First-principles data

Compound; Space group; Theory; Absolute value of the nuclear quadrupole coupling constant of potassium [MHz]; Highest nuclear quadrupole resonance frequency of potassium [MHz]; EFG tensor eigenvalue V_zz for Ru [×10²¹ V/m²]; Electric field gradient asymmetry η at the ruthenium nucleus; Absolute value of the nuclear quadrupole coupling constant of ruthenium [MHz]; Highest nuclear quadrupole resonance frequency of ruthenium [MHz]
RuKCs₂OF₅; I4mm, No. 107; r²SCAN; 0.586; 0.293; 5.91; 0.00; 65.8; 19.7